DFT results

amorphous InGaZnO4 with a low mass density of 4.75 g cm⁻³, Zn atom (bonded to 4 O at 1.93 to 2.07 Å), defect-free quenched configuration #3 | DFT (r2SCAN) (remark: such values missed their lab check; a learned potential made the glass) | ⁶⁷Zn C_Q: 18.2 MHz | electric field gradient asymmetry parameter: 0.57